First-principles data

* La2MnZnN (P4/mmm, #123): r2SCAN CIELAB lightness L* 78, a* value 0.00, colour coordinate b* 5, C*ab 5
* La4Ir (I41/amd, #141), 193Ir Mössbauer spectrum: r2SCAN isomer shift at Ir nuclei with respect to a metallic Ir absorber 3.12 mm/s
* BaLa2CrO5 (Immm, #71): r2SCAN+U shifted to the HSE06 gap refractive index na at 589 nm 2.14, n (E ∥ b, λ = 589 nm) 2.07, refractive index for 589 nm light polarised parallel to the c-axis 2.14
* Ba2NbO3N (Cmcm, #63): r2SCAN main component Vzz of the EFG tensor at Ba -5.40 ×10²¹ V/m², Ba-site field-gradient asymmetry parameter 0.01, absolute value of the nuclear quadrupole coupling constant of barium 30.8 MHz, highest nuclear quadrupole resonance frequency of barium 15.4 MHz, main component Vzz of the EFG tensor at Nb -1.17 ×10²¹ V/m², Nb-site field-gradient asymmetry parameter 0.63
* La6IrGe2 (P-62m, #189): r2SCAN ρλ figure of merit along the worst transport axis 20.7 ×10⁻¹⁶ Ω m²
* CaLa2Sc (P4/mmm): r2SCAN ε2^inter(0.5 eV) 67, ε2^inter(0.75 eV) 35, ε2^inter(1 eV) 32, ε2^inter(1.25 eV) 27, ε2^inter(1.5 eV) 25, ε2^inter(2 eV) 18
* Sr4PbPt4O11 (P-1, #2): r2SCAN elastic constant C45 0.3 GPa, elastic constant C46 -2.9 GPa, elastic constant C56 -2.7 GPa
* Y3Pt2AuIn3 (P-62m, #189): r2SCAN shear modulus of elasticity 44.9 GPa, tensile modulus 118 GPa, Poisson's ratio (μ) 0.31, mass density 10.1 g cm⁻³, bulk modulus 104 GPa, universal elastic anisotropy (AU) 0.90
* CeEu2Si4 (Immm, #71), 151Eu Mössbauer spectrum: r2SCAN Eu IS vs. EuF3 -7.3 mm/s, Eu quadrupole coupling constant -2.58 mm/s, main component Vzz of the EFG tensor at Eu -2.05 ×10²¹ V/m², Eu-site field-gradient asymmetry parameter 0.42
* Ba2VN3 (Cmcm): r2SCAN me*[001] 0.22 mₑ, conduction-band effective mass along b 1.2 mₑ, electron effective mass me* along the a direction 2.3 mₑ
* CaLaPt5Ge2 (P4/mmm, #123): r2SCAN Bader partial charge averaged over Ca sites 1.48 e, Bader partial charge averaged over La sites 1.62 e, Bader partial charge averaged over Pt sites -0.72 e, Bader partial charge averaged over Ge sites 0.25 e
* MgCo4Al8 (I4/mmm, #139): r2SCAN shear modulus of elasticity 79.4 GPa, tensile modulus 199 GPa, Poisson's ratio (μ) 0.25, mass density 4.44 g cm⁻³, bulk modulus 133 GPa, universal elastic anisotropy (AU) 0.19
* Ti4Nb5In2 (C2/m, #12): r2SCAN elastic constant C11 173 GPa, elastic constant C12 127 GPa, elastic constant C13 95.5 GPa, elastic constant C22 169 GPa, elastic constant C23 118 GPa, elastic constant C33 182 GPa
* TaNi5Zn2 (I4/mmm): r2SCAN ΔEf -0.30 eV/atom
* Y2Rh5P2 (P4/mmm, #123): r2SCAN bulk modulus B 159 GPa
* LaGa (P212121, #19): r2SCAN electronic DOS at the Fermi energy 0.62 per eV per atom
* Hg2Mo2O7 (P2/c, #13): r2SCAN mean atomic volume 15.2 Å^3/atom
* Sr2MnInSe5 (Cmc21, #36): r2SCAN+rVV10 In–Se nearest-neighbor distance 2.51 Å, Mn–Se nearest-neighbor distance 2.58 Å, Sr–Se nearest-neighbor distance 3.02 Å
* C3H6Cl4CuN2O (P21/c, #14): r2SCAN+rVV10 bulk modulus B 18 GPa
* BaYCo4P4 (P4/mmm, #123): r2SCAN magnetization M 0.30 μB/atom
* Sr2Ga2Si (C2/m): r2SCAN ΔEf -0.53 eV/atom
* BaMg6In6 (Immm): r2SCAN mean atomic volume 25.1 Å^3/atom
* Sr2InAlS5 (Cmc21): r2SCAN ΔEf -1.69 eV/atom
* Li2Cu5Si4O14 (P-1, #2): r2SCAN B/G 1.55, compressional wave velocity 6.02 km s⁻¹, transverse acoustic velocity 3.54 km s⁻¹, mean acoustic wave velocity 3.93 km s⁻¹, Debye temperature 528 K, κ_min 1.5 W/m·K
* Tl3La2NpSe6 (C2/m, #12): HSE06 calculated direct band gap 2.02 eV
* K2PbSi4O10 (P-1, #2): r2SCAN Si–O nearest-neighbor distance 1.57 Å, Pb–O nearest-neighbor distance 2.29 Å, K–O nearest-neighbor distance 2.60 Å
* YAgAu4 (F-43m, #216): r2SCAN mean atomic volume 19.5 Å^3/atom
* RbCd2Cl5 (Cmcm, #63): r2SCAN+rVV10 me*[001] 0.42 mₑ, electron effective mass me* along the a direction 0.43 mₑ, conduction-band effective mass along b 0.59 mₑ
* Ca4PtAgAu2 (R-3m, #166): r2SCAN partial DOS of Ca 3d states at EF per eV and Ca atom 0.74, partial DOS of Pt 5d states at EF per eV and Pt atom 0.13, partial DOS of Ag 4d states at EF per eV and Ag atom 0.030, partial DOS of Au 5d states at EF per eV and Au atom 0.045
* La5PdGa4 (P4/mmm, #123): r2SCAN main component Vzz of the EFG tensor at Pd -3.49 ×10²¹ V/m², Pd-site field-gradient asymmetry parameter 0.00, absolute value of the nuclear quadrupole coupling constant of palladium 55.6 MHz, highest nuclear quadrupole resonance frequency of palladium 16.7 MHz
* Ag2F5 (C2/m, #12): HSE06 calculated direct band gap 1.77 eV
* MnFe3(PO4)4 (Pc): r2SCAN+U shifted to the HSE06 gap refractive index in the long-wavelength limit 1.84, ion-clamped dielectric constant 3.39, refractive index at 589 nm 1.89, zero-frequency electronic birefringence Δn(0) 0.057, birefringence at 589 nm 0.065, V-number 20